DFT (r2SCAN) predicts that hexagonal Ta5Ir3C (P63/mcm) has a formation energy of -0.62 eV per atom.
DFT (r2SCAN) gives orthorhombic manganese monoxide (Pmn21) a formation energy of -1.85 eV per atom. In the lab, MnO (cubic, Fm-3m) shows a formation enthalpy of -385.1 kJ/mol (298 K).
DFT (r2SCAN) gives orthorhombic K2AuSb (Cmcm) a net magnetic moment of 0.00 μB per atom.
DFT (PBE) gives tetragonal Mg9S8F2 (P-4m2) a volume of 18.0 Å³ per atom.
DFT (PBE) gives monoclinic RbNaFe2O4 (Pc) a volume of 16.6 Å³ per atom.
DFT (r2SCAN) predicts that Mn3Co5NiGe3 (Imm2) has a volume of 11.7 Å³ per atom.
an optimally tuned hybrid predicts that orthorhombic Ca2(BH4)3Cl (C2221) has a computed band gap of 8.75 eV.
hybrid DFT (HSE06) predicts that tetragonal HgBe3Te4 (I-42m) has a computed least direct gap of 2.32 eV, a density of 6.11 g/cm³ and an energy above competing phases of 39 meV/atom.
r²SCAN+rVV10 predicts that cubic Rb3OBr (Pm-3m) has a net magnetic moment of 0.00 μB per atom.
DFT (r2SCAN) gives cubic cesium hexachlorotantalate(V) (F-43m) a volume of 34.8 Å³ per atom.
r²SCAN+rVV10 predicts that tetragonal Sr2MnRuO6 (I4/m) (remark: the magnetic order is undecided) has a largest atomic moment of 3.03 μB, a magnetisation of 0.00 T, a size of the spin polarisation at Fermi level of 0.0 % and a lead of parallel spins over the best other order of -86 meV per magnetic atom.
r²SCAN+rVV10 gives trigonal SrMn2As2 (P-3m1) a net magnetic moment of 0.00 μB per atom.
r²SCAN fit to orders gives orthorhombic Li2MnTeSe (I212121) (transition: Néel) a mean-field Néel temperature by the fit to orders of 321 K, a Curie-Weiss temperature by the fit to orders of -343 K, a magnon bandwidth by the fit to orders of 34 meV and a magnon speed by the fit to orders of 14.8 km/s.
DFT (r2SCAN) gives LiTcGe4 (I4/mcm) (no spin) a volume of 16.6 Å³ per atom.
DFT (r2SCAN) predicts that cubic Rb2MnGeCl6 (Fm-3m) has a net magnetic moment of 0.00 μB per atom.
r²SCANh gives hexagonal K6VAsTe3 (P63mc) a volume of 38.4 Å³ per atom.